Within rev-vdW-DF2, H2 on the bare cobalt (0001) surface (molecular adsorption, coverage 1.19 nm⁻²) (remark: partly dissociated, with a bond stretched by over 18%; at best metastable, as a reacted form is lower in r2SCAN+rVV10) is found to have a shortest bond from adsorbate H to surface Co of 1.60 Å.
H(ads) on CoSi2(111) (Si termination, I precoverage 7.2 nm⁻²) (simulation cell of 1.12 nm² in the surface plane) was studied in rev-vdW-DF2, where its shortest bond from adsorbate H to surface Co equals 1.64 Å and its shortest bond from adsorbate H to surface Si equals 1.70 Å.